Rb2CdZn2S4 [C2/m], (010) surface, 3.9 Å film / HSE06 / ionization energy: 5.13 eV
2H-SnS2 [P-3m1], sheet, 2 layers / HSE06@PBE / theoretical band-gap energy: 2.38 eV [experimental value: SnS2 (P-3m1): band gap 2.27 eV (monolayer)]
YZn₄Ga₂ [Cmmm, No. 65], (110)-oriented surface, t_film = 11.6 Å / r²SCAN-L / vacuum work function: 4.40 eV
θ-TaN [P-6m2], Rh substituting for Ta, 1 in 18 / PBEsol / density of states within about 0.4 eV of the Fermi energy: 0.114 states/eV per atom
CsO₂Cl [Cmcm, No. 63], (100)-oriented surface, t_film = 16.2 Å / HSE06 / electron affinity: 1.63 eV
ScGaAlN3 [Cmc21], neutral Ga-on-Sc antisite, 24-atom cell, from the pure elements / PBEsol / defect formation energy: 2.56 eV
Y₆Cu₂ZnAg₃ [I4mm, No. 107] / PBEsol / cell volume per atom: 21.8 Å³/atom
Zr₂Pd₃NiAl₂ [P3m1, No. 156] / PBEsol / theoretical band-gap energy: 0.00 eV
Zr₂TaS₆ [C2/m, No. 12] / vdW-DF-C09 / density of states within about 0.2 eV of the Fermi energy: 0.341 states/eV per atom
Ti4VGe3 [C2/c], Mn substituting for V, 1 in 4 / r2SCAN / energy of substitution: 0.80 eV
HfZrMoZn [F-43m], (110) surface, 9.3 Å film / PET-OMAD-S (machine-learned potential) / surface formation energy: 1.90 J m-2
Pt4GaSn [P4/mmm], (101) surface, 3.4 Å film / PBEsol / density of states within about 0.2 eV of the Fermi energy: 0.374 states/eV per atom